* Σ51 (772)[1-10] symmetric tilt grain boundary in bcc W: r²SCAN shortest W-W distance 2.48 Å